{"formula": "trigonal Al2NP", "sg": "P3m1", "case": "3 GPa", "xc": "DFT (PBEsol)", "calculated E_gap [eV]": 0.00}
{"formula": "CrFe4As2", "sg": "P42/mnm", "xc": "DFT (PBE)", "net spin moment [μB per atom]": 1.40}
{"formula": "InAlN2", "sg": "Pmc21", "case": "+2.4% biaxial strain in the (001) plane, other dimensions held", "xc": "DFT-LDA", "total energy per atom referenced to zero strain [meV/atom]": 17.42, "half-trace of the in-plane stress tensor (compression negative) [GPa]": 8.855}
{"formula": "YScInN3", "sg": "Imm2", "xc": "DFT (PBEsol)", "V/N [A^3/atom]": 12.7}